formula  space group  method  remark  formation energy [eV/atom]
La2NiPd  P4/mmm  HSE06 hybrid DFT  doubtful: it includes the strain energy of another functional's geometry  -0.54